Computed values

melt-quenched amorphous InGaZnO<sub>4</sub> (quench rate 3 K/ps), Ga atom (bonded to 4 O; 3.99 Å from the defect) at an O vacancy (charge 0; the missing O was bonded to 1 Ga and 2 Zn; nearest metals Zn at 1.5 Å, Ga at 1.7 Å, Zn at 1.9 Å, Zn at 3.2 Å and Zn at 3.5 Å) by LAK on r2SCAN geometries (remark: such values missed their lab check; a learned potential made the glass; the sign means little, as η is near 1) => ⁷¹Ga quadrupolar coupling constant C_Q 17.2 MHz
a-In–Ga–Zn–O with cation ratio In:Ga:Zn = 1:2:1, Ga atom (bonded to 4 O; 2.60 Å from the defect) at an O vacancy (charge +2; the missing O was bonded to 2 Ga and 1 Zn; nearest metals Zn at 2.2 Å, Ga at 2.3 Å, Ga at 2.6 Å, Zn at 3.3 Å and Zn at 3.5 Å) by LAK on r2SCAN geometries (remark: such values missed their lab check; a learned potential made the glass) => ⁷¹Ga quadrupolar coupling constant C_Q 30.5 MHz
amorphous Ga2O3, Ga atom (bonded to 5 O at 1.88 to 2.03 Å), defect-free, quenched sample 1 by HSE06 on r2SCAN geometries (remark: such values missed their lab check; a learned potential made the glass) => ⁷¹Ga quadrupolar coupling constant C_Q 9.7 MHz
amorphous In-Ga-Zn oxide (In:Ga:Zn = 1:3:6), Ga atom (bonded to 4 O; 2.34 Å from the defect) at interstitial H (charge -1; as H on metal; nearest metals Zn at 1.6 Å, Zn at 1.7 Å, Ga at 2.3 Å, Zn at 2.8 Å and In at 3.1 Å) by HSE06 on r2SCAN geometries (remark: such values missed their lab check; a learned potential made the glass; usually not the lowest form at this charge) => ⁷¹Ga quadrupolar coupling constant C_Q -14.7 MHz
a-In–Ga–Zn–O with cation ratio In:Ga:Zn = 2:3:1, Ga atom (neighbours O at 1.84, 1.90 and 1.91 Å; H at 1.53 Å; nearest metal Ga at 2.87 Å; 1.53 Å from the defect) at an O vacancy holding one H (charge -1; as H on metal; the missing O was bonded to 1 In, 2 Ga and 1 Zn; nearest metals Zn at 1.5 Å, Ga at 1.8 Å, Ga at 2.1 Å, Zn at 2.6 Å and In at 3.6 Å) by LAK on r2SCAN geometries (remark: such values missed their lab check; a learned potential made the glass; metals trap two of the electrons, and in HSE06 such forms are almost never as stable as charge +1) => ⁷¹Ga quadrupolar coupling constant C_Q -37.7 MHz, quadrupole asymmetry parameter η 0.80
a-In–Ga–Zn–O with cation ratio In:Ga:Zn = 1:3:2, Ga atom (bonded to 4 O at 1.81 to 1.95 Å), no defects, quench #3 by LAK on r2SCAN geometries (remark: such values missed their lab check; a learned potential made the glass) => ⁷¹Ga quadrupolar coupling constant C_Q -28.5 MHz
a-In–Ga–Zn–O with cation ratio In:Ga:Zn = 3:1:1, Ga atom (bonded to 4 O; 3.75 Å from the defect) at an O vacancy holding two H (charge +2; as one H on metal and a hydroxyl; the missing O was bonded to 3 In and 1 Ga; nearest metals Ga at 1.7 Å, In at 2.3 Å, In at 2.6 Å, In at 2.9 Å and In at 3.3 Å) by LAK on r2SCAN geometries (remark: such values missed their lab check; a learned potential made the glass) => ⁷¹Ga quadrupolar coupling constant C_Q 14.5 MHz
a-In–Ga–Zn–O with cation ratio In:Ga:Zn = 2:2:1, Ga atom (bonded to 4 O at 1.83 to 1.86 Å) (the 3rd highest in coupling of 3 such), no defects, quench #8 by r2SCAN meta-GGA (remark: such values missed their lab check; a learned potential made the glass) => ⁷¹Ga quadrupolar coupling constant C_Q -9.7 MHz, quadrupole asymmetry parameter η 0.46
amorphous In-Ga oxide (In:Ga = 1:5), Ga atom (bonded to 5 O; 2.36 Å from the defect) at interstitial H (charge +1; as a hydroxyl; nearest metals Ga at 2.4 Å, Ga at 2.5 Å, In at 2.5 Å, Ga at 2.8 Å and Ga at 2.9 Å) by r2SCAN meta-GGA (remark: such values missed their lab check; a learned potential made the glass) => ⁷¹Ga quadrupolar coupling constant C_Q 22.8 MHz, quadrupole asymmetry parameter η 0.32
amorphous In-Ga-Zn oxide (In:Ga:Zn = 4:2:3), Ga atom (neighbours O at 1.78, 1.81, 1.86 and 1.91 Å; nearest metal Zn at 2.83 Å; 2.56 Å from the defect) at an O vacancy (charge +2; the missing O was bonded to 2 In and 2 Ga; nearest metals Ga at 2.3 Å, In at 2.3 Å, Ga at 2.6 Å, In at 2.6 Å and In at 3.4 Å) by HSE06 on r2SCAN geometries (remark: such values missed their lab check; a learned potential made the glass) => ⁷¹Ga quadrupolar coupling constant C_Q 21.3 MHz, quadrupole asymmetry parameter η 0.49
amorphous ternary oxide containing indium and gallium in a mole ratio of 1 to 1, Ga atom (bonded to 4 O; 3.64 Å from the defect) at an O vacancy holding two H (charge +2; as one H on metal and a hydroxyl; the missing O was bonded to 2 In and 1 Ga; nearest metals Ga at 1.9 Å, In at 2.3 Å, In at 2.3 Å, Ga at 3.6 Å and In at 3.7 Å) by HSE06 on r2SCAN geometries (remark: such values missed their lab check; a learned potential made the glass) => ⁷¹Ga quadrupolar coupling constant C_Q -10.2 MHz
amorphous Ga-Zn oxide (Ga:Zn = 2:1), Ga atom (bonded to 4 O; 3.52 Å from the defect) at an O vacancy holding one H (charge +1; as H on metal; the missing O was bonded to 2 Ga and 1 Zn; nearest metals Ga at 1.8 Å, Zn at 2.0 Å, Ga at 2.5 Å, Zn at 3.1 Å and Ga at 3.3 Å) by HSE06 on r2SCAN geometries (remark: such values missed their lab check; a learned potential made the glass) => ⁷¹Ga quadrupolar coupling constant C_Q 19.1 MHz
a-In–Ga–Zn–O with cation ratio In:Ga:Zn = 2:1:1, Ga atom (bonded to 4 O at 1.83 to 1.91 Å), no defects, quench #4 by r2SCAN meta-GGA (remark: such values missed their lab check; a learned potential made the glass) => ⁷¹Ga quadrupolar coupling constant C_Q 17.4 MHz, quadrupole asymmetry parameter η 0.80
amorphous ternary oxide containing gallium and zinc in a mole ratio of 5 to 1, Ga atom (bonded to 5 O; 3.53 Å from the defect) at interstitial H (charge -1; as a hydroxyl; nearest metals Ga at 2.3 Å, Zn at 2.8 Å, Ga at 3.0 Å, Ga at 3.1 Å and Ga at 3.1 Å) by HSE06 on r2SCAN geometries (remark: such values missed their lab check; a learned potential made the glass; metals trap two of the electrons, and in HSE06 such forms are almost never as stable as charge +1) => ⁷¹Ga quadrupolar coupling constant C_Q 14.7 MHz
amorphous ternary oxide containing indium and gallium in a mole ratio of 1 to 2, Ga atom (bonded to 5 O; 2.21 Å from the defect) at interstitial H (charge -1; as H on metal; nearest metals Ga at 1.5 Å, Ga at 2.2 Å, Ga at 2.8 Å, Ga at 3.1 Å and Ga at 3.7 Å) by LAK on r2SCAN geometries (remark: such values missed their lab check; a learned potential made the glass; usually not the lowest form at this charge; includes a lasting rearrangement of the glass) => ⁷¹Ga quadrupolar coupling constant C_Q -24.0 MHz
amorphous ternary oxide containing gallium and zinc in a mole ratio of 1 to 2, Ga atom (with a share of the trapped electrons; neighbours O at 1.90, 2.01 and 2.06 Å; nearest metal Zn at 2.57 Å; 1.47 Å from the defect) at an O vacancy (charge 0; the missing O was bonded to 1 Ga and 2 Zn; nearest metals Ga at 1.5 Å, Zn at 1.6 Å, Zn at 2.0 Å, Ga at 3.1 Å and Zn at 3.6 Å) by LAK on r2SCAN geometries (remark: such values missed their lab check; a learned potential made the glass) => ⁷¹Ga quadrupolar coupling constant C_Q -30.9 MHz, quadrupole asymmetry parameter η 0.08